DFT results

Ca$_3$MnO$_4$ (C2/m) by r2SCAN+U => V$_{zz}$(Mn) -0.82 ×10²¹ V/m², asymmetry parameter of the electric field gradient at Mn 0.17, magnitude of e²qQ/h at the Mn site 6.58 MHz, frequency of the uppermost Mn NQR line 1.96 MHz
La$_3$Ga$_2$CrO$_9$ (P$\bar{3}$m1) by r2SCAN+U => V$_{zz}$(Ga) 0.015 ×10²¹ V/m², asymmetry parameter of the electric field gradient at Ga 0.27, magnitude of e²qQ/h at the Ga site 0.061 MHz, frequency of the uppermost Ga NQR line 0.031 MHz, V$_{zz}$(Cr) 0.098 ×10²¹ V/m², asymmetry parameter of the electric field gradient at Cr 0.20
ScTiNiSi$_2$ (C2/m) by DFT (r2SCAN) => V$_{zz}$(Sc) -1.46 ×10²¹ V/m², asymmetry parameter of the electric field gradient at Sc 0.12, magnitude of e²qQ/h at the Sc site 7.74 MHz, frequency of the uppermost Sc NQR line 1.66 MHz, V$_{zz}$(Ti) 3.34 ×10²¹ V/m², asymmetry parameter of the electric field gradient at Ti 0.96
TaO2 (Pbca) by DFT (r2SCAN) => V$_{zz}$(Ta) -12.2 ×10²¹ V/m², asymmetry parameter of the electric field gradient at Ta 0.56, magnitude of e²qQ/h at the Ta site 931 MHz, frequency of the uppermost Ta NQR line 193 MHz
monoclinic Ca3LuSb3 (Cc) by r2SCAN+rVV10 => V$_{zz}$(Lu) -3.09 ×10²¹ V/m², asymmetry parameter of the electric field gradient at Lu 0.55, magnitude of e²qQ/h at the Lu site 261 MHz, frequency of the uppermost Lu NQR line 54.2 MHz
Na$_3$Er$_2$BiS$_6$ (C2/m) by DFT (r2SCAN) => V$_{zz}$(Bi) -3.94 ×10²¹ V/m², asymmetry parameter of the electric field gradient at Bi 0.25, magnitude of e²qQ/h at the Bi site 40.2 MHz, frequency of the uppermost Bi NQR line 6.66 MHz
MgMnO$_2$ (R$\bar{3}$m) by r2SCAN+U => V$_{zz}$(Mg) 0.29 ×10²¹ V/m², asymmetry parameter of the electric field gradient at Mg 0.10, magnitude of e²qQ/h at the Mg site 1.40 MHz, frequency of the uppermost Mg NQR line 0.418 MHz, V$_{zz}$(Mn) -1.24 ×10²¹ V/m², asymmetry parameter of the electric field gradient at Mn 0.14
TlCrMoF6 (C2/c) by r2SCAN+U => V$_{zz}$(Tl) -8.54 ×10²¹ V/m², asymmetry parameter of the electric field gradient at Tl 0.17, V$_{zz}$(Cr) -7.23 ×10²¹ V/m², asymmetry parameter of the electric field gradient at Cr 0.24, magnitude of e²qQ/h at the Cr site 26.2 MHz, frequency of the uppermost Cr NQR line 13.2 MHz
Na$_4$SeS (P4/mmm) by DFT (r2SCAN) => V$_{zz}$(Na) 0.085 ×10²¹ V/m², asymmetry parameter of the electric field gradient at Na 1, magnitude of e²qQ/h at the Na site 0.213 MHz, frequency of the uppermost Na NQR line 0.123 MHz, V$_{zz}$(Se) 1.57 ×10²¹ V/m², asymmetry parameter of the electric field gradient at Se 0.00
Ra2AmIrO6 (Fm-3m) by DFT (r2SCAN) => V$_{zz}$(Ra) 0.00 ×10²¹ V/m², V$_{zz}$(Am) 0.00 ×10²¹ V/m², V$_{zz}$(Ir) 0.00 ×10²¹ V/m², V$_{zz}$(O) 7.60 ×10²¹ V/m², asymmetry parameter of the electric field gradient at O 0.00, magnitude of e²qQ/h at the O site 4.70 MHz
Pd$_3$RhO$_6$ (Cmmm) by DFT (r2SCAN) => V$_{zz}$(Rh) -5.25 ×10²¹ V/m², asymmetry parameter of the electric field gradient at Rh 0.60
Sr$_2$Mg$_3$Au$_6$ (R$\bar{3}$c) by DFT (r2SCAN) => V$_{zz}$(Sr) 2.70 ×10²¹ V/m², asymmetry parameter of the electric field gradient at Sr 0.00, magnitude of e²qQ/h at the Sr site 19.9 MHz, frequency of the uppermost Sr NQR line 3.31 MHz, V$_{zz}$(Mg) 1.55 ×10²¹ V/m², asymmetry parameter of the electric field gradient at Mg 0.83
RbBa(NH2)3 (C2/c) by DFT (r2SCAN) => V$_{zz}$(Rb) 3.48 ×10²¹ V/m², asymmetry parameter of the electric field gradient at Rb 0.56, magnitude of e²qQ/h at the Rb site 11.2 MHz, frequency of the uppermost Rb NQR line 5.91 MHz, V$_{zz}$(Ba) 13.2 ×10²¹ V/m², asymmetry parameter of the electric field gradient at Ba 0.86
YScBr$_6$ (C2) by r2SCAN+rVV10 => V$_{zz}$(Y) 1.21 ×10²¹ V/m², asymmetry parameter of the electric field gradient at Y 0.41, V$_{zz}$(Sc) -0.24 ×10²¹ V/m², asymmetry parameter of the electric field gradient at Sc 0.48, magnitude of e²qQ/h at the Sc site 1.28 MHz, frequency of the uppermost Sc NQR line 0.268 MHz
La2MgPd3Sb4 (P-4m2) by DFT (r2SCAN) => V$_{zz}$(La) 4.81 ×10²¹ V/m², asymmetry parameter of the electric field gradient at La 0.08, magnitude of e²qQ/h at the La site 23.9 MHz, frequency of the uppermost La NQR line 5.13 MHz, V$_{zz}$(Mg) -0.45 ×10²¹ V/m², asymmetry parameter of the electric field gradient at Mg 0.00
YCu$_4$Au (F$\bar{4}$3m) by DFT (r2SCAN) => V$_{zz}$(Y) 0.00 ×10²¹ V/m², V$_{zz}$(Cu) -3.68 ×10²¹ V/m², asymmetry parameter of the electric field gradient at Cu 0.00, magnitude of e²qQ/h at the Cu site 19.6 MHz, frequency of the uppermost Cu NQR line 9.79 MHz, V$_{zz}$(Au) 0.00 ×10²¹ V/m²